[GGA-PBEsol] (101) surface of α-cristobalite SiO₂ with 4.9 Q³ silanols/nm², band of the bend of OH bonded to Hf and Si (one mode per cell) at the reacting site after the step O-HfCl3* + tBuOH → O-HfCl2(OtBu)* + HCl (earlier: HfCl4 binds at O-H and loses Cl as HCl), 1.6 nm² surface cell (remark: not checked against measurements; the product may have lower forms; rough, from few k-points): in-plane infrared intensity Ix + Iy per cell = 42 km/mol